{"formula": "triclinic SrTeSe2", "sg": "#1", "xc": "r2SCAN+rVV10", "electron effective mass m* [m0]": 0.32}
{"formula": "Au3Ga2Bi", "sg": "Pmmn", "xc": "r²SCAN", "imaginary dielectric function ε_2 (interband only) at 0.5 eV": 62, "imaginary dielectric function ε_2 (interband only) at 0.75 eV": 70, "imaginary dielectric function ε_2 (interband only) at 1 eV": 59, "imaginary dielectric function ε_2 (interband only) at 1.25 eV": 52, "imaginary dielectric function ε_2 (interband only) at 1.5 eV": 40, "imaginary dielectric function ε_2 (interband only) at 2 eV": 27}
{"formula": "AgCu3S2", "sg": "Ibam", "xc": "r²SCAN", "a-axis hole mass m_h,a [m0]": 0.72, "hole effective mass along c [m0]": 1.4, "m_h* along b [m0]": 2.0}
{"formula": "tetragonal Ba2HI2F", "sg": "#115", "xc": "r2SCAN+rVV10", "effective mass of electrons in the (001) plane [m0]": 0.42, "effective mass of electrons along the crystallographic c axis [m0]": 1.3}
{"formula": "cubic cobalt hafnium germanide (Co2HfGe)", "sg": "#225", "xc": "r²SCAN", "Co spin moment magnitude (with SOC) [μB]": 1.19, "net μ_spin (SOC) [μB per formula unit]": 2.00}
{"formula": "tetragonal intermetallic ScNiPt2", "sg": "#139", "xc": "r²SCAN", "nearest-neighbour bond length d(Ni–Pt) [angstrom]": 2.76, "nearest-neighbour bond length d(Sc–Pt) [angstrom]": 2.76}
{"formula": "tetragonal intermetallic ScAu2Zn2", "sg": "#139", "xc": "r²SCAN", "imaginary dielectric function ε_2 (interband only) at 3 eV": 12, "imaginary dielectric function ε_2 (interband only) at 5 eV": 7.5}
{"formula": "tetragonal scandium iridium palladium silicide (Sc2IrPd3Si4)", "sg": "#115", "xc": "r²SCAN", "mean atoms-in-molecules (AIM) basin volume for Sc [Å³]": 11.6, "mean atoms-in-molecules (AIM) basin volume for Pd [Å³]": 20.2, "mean atoms-in-molecules (AIM) basin volume for Ir [Å³]": 22.0, "mean atoms-in-molecules (AIM) basin volume for Si [Å³]": 13.4}
{"formula": "monoclinic C4H8CuN2O6", "sg": "#14", "xc": "r2SCAN+U+rVV10", "computed E_g (direct) [eV]": 2.50}
{"formula": "V4O5F7", "sg": "P1", "xc": "HSE06", "computed E_g (direct) [eV]": 2.97}
{"formula": "CoPdAl2", "sg": "P4/mmm", "xc": "r²SCAN", "mean atomic volume [Å³ per atom]": 12.9}
{"formula": "orthorhombic cesium manganese vanadium sulfide (Cs2MnVS4)", "sg": "#70", "xc": "r2SCAN+rVV10", "main component V_zz of the EFG tensor at Cs [×10²¹ V/m²]": 1.93, "EFG asymmetry parameter η at the Cs site": 0.93, "absolute value of the nuclear quadrupole coupling constant of cesium [MHz]": 0.160, "Cs NQR frequency ν_NQR (highest line) [MHz]": 0.031, "main component V_zz of the EFG tensor at Mn [×10²¹ V/m²]": -4.05, "EFG asymmetry parameter η at the Mn site": 0.07}